When interstitial B in Ta2N (space group P-31m) (another low site, B next to 6 Ta and 1 N, host N displaced off the lattice sites, 2.09 Å from the nearest ideal Ta site) is calculated with DFT (r2SCAN), the Bader charge of B is -1.65 e and the Bader volume of B is 10.5 Å³.